DFT results

Compound & Symmetry & System & Method & Remark & Surface energy [J/m2] \\
\hline
cubic Mg$_{2}$RuH$_{6}$ & Fm-3m & (111) surface plane, 3.8 Å film & HSE06 hybrid DFT & - & 0.45 \\
tetragonal Co$_{5}$Ga$_{4}$Al & P4/mmm & (110) surface plane, 8.0 Å film & HSE06 hybrid DFT & doubtful: it includes the strain energy of another functional's geometry & 1.91 \\